DFT results

We ran PBE0-D3(BJ)//ωB97X-D3(BJ) on the gas-phase dissociative electron attachment e⁻ + HfCpF → HfF⁻ + Cp (remark: not checked against measurements) and found that its thermochemical threshold energy at 0 K is 4.13 eV.